{"formula": "WC-type VN", "case": "pressure: 9 GPa", "xc": "MACE-MPA-0 (machine-learned potential)", "relative enthalpy (rocksalt structure taken as zero) [meV/atom]": 66.53}
{"formula": "GeS", "sg": "P63mc", "case": "pressure: 2 GPa", "xc": "MACE-MPA-0 (machine-learned potential)", "relative enthalpy (rocksalt structure taken as zero) [meV/atom]": 180.0}